Task: estimate the r2SCAN+rVV10 result for the etch step (*Si)(*SiH)2Si• + HF(g) → (*Si)(*SiH)2SiF + H(g) (the dangling bond taking F from HF) on H-terminated Si(110) (one H per surface Si atom) (A_cell = 1.25 nm²).
Answer: length of the new Si-F bond in the product 1.62 Å